First-principles data

Calculations on Bi at a substitutional site in diamond-cubic germanium (#227) with r2SCAN with HSE06 band edges (remark: this method missed its lab check) yield an upper limit of the stable charge-state range of 1 e and a lowest stable charge state of 0.00 e.
With r2SCAN with HSE06 band edges, we obtain for a Ru interstitial in zincblende gallium monoarsenide (#216) (remark: a lower state may be missing; a further charge may be stable; a charge may not be stable) an upper limit of the stable charge-state range of 2 e.